When TlLiHPO3 in C2, no. 5 is calculated with r2SCAN+rVV10, the layer electron affinity is 1.29 eV, the layer thickness between outermost nuclei is 5.34 Å, the layer spacing in the crystal is 7.10 Å and the shortest contact between layers is 2.80 Å. We ran r2SCAN+rVV10 on MgGeI4 in C2/m, no. 12 and found that its layer electron affinity is 3.27 eV, its layer thickness between outermost nuclei is 3.44 Å, its layer strain when freed is 0.0 %, its layer spacing in the crystal is 6.88 Å and its shortest contact between layers is 4.18 Å. We ran r2SCAN+U+rVV10 on NiMgI4 in P2/m, no. 10 and found that its layer electron affinity is 4.44 eV, its layer thickness between outermost nuclei is 3.29 Å, its layer strain when freed is 0.0 %, its layer spacing in the crystal is 6.77 Å and its shortest contact between layers is 4.24 Å. We ran r2SCAN+U+rVV10 on MnBrF in P21/m, no. 11 and found that its layer electron affinity is 2.59 eV, its layer thickness between outermost nuclei is 3.37 Å, its layer strain when freed is 0.0 %, its layer spacing in the crystal is 5.75 Å and its shortest contact between layers is 3.30 Å. When NbTeSeI2 in C2/m, no. 12 is calculated with r2SCAN+rVV10, the layer electron affinity is 3.83 eV, the layer thickness between outermost nuclei is 4.81 Å, the layer strain when freed is 0.0 %, the layer spacing in the crystal is 7.16 Å and the shortest contact between layers is 4.10 Å. We ran r2SCAN+U+rVV10 on CrSbO2F6 in P-1, no. 2 and found that its layer electron affinity is 7.80 eV, its layer thickness between outermost nuclei is 4.36 Å, its layer spacing in the crystal is 5.14 Å and its shortest contact between layers is 2.73 Å. We ran r2SCAN+rVV10 on HTeO3 in Pna21 and found that its layer electron affinity is 4.54 eV, its layer thickness between outermost nuclei is 5.52 Å, its layer spacing in the crystal is 6.01 Å and its shortest contact between layers is 1.80 Å. We ran r2SCAN+rVV10 on Au2CaF12 in P-4m2, no. 115 and found that its layer electron affinity is 7.87 eV, its layer thickness between outermost nuclei is 7.05 Å, its layer strain when freed is -2.2 %, its layer spacing in the crystal is 6.47 Å and its shortest contact between layers is 2.66 Å. We ran r2SCAN+rVV10 on C12H8N4O14Pr2 in C2/c, no. 15 (remark: 4f levels left out) and found that its layer electron affinity is 2.75 eV, its layer thickness between outermost nuclei is 10.94 Å, its layer spacing in the crystal is 10.30 Å and its shortest contact between layers is 1.70 Å. When PtP2S6 in C2 is calculated with r2SCAN+rVV10, the layer electron affinity is 4.93 eV, the layer thickness between outermost nuclei is 3.14 Å, the layer strain when freed is 0.0 %, the layer spacing in the crystal is 6.44 Å and the shortest contact between layers is 3.77 Å. When AgSb2F12 in P-1, no. 2 is calculated with r2SCAN+rVV10, the layer electron affinity is 9.17 eV, the layer thickness between outermost nuclei is 7.51 Å, the layer spacing in the crystal is 8.26 Å and the shortest contact between layers is 2.83 Å. When NbS2 in P1 (layer: kind 3 of 3) is calculated with r2SCAN+rVV10, the layer electron affinity is 6.05 eV, the layer thickness between outermost nuclei is 3.12 Å, the layer spacing in the crystal is 6.09 Å and the shortest contact between layers is 3.55 Å.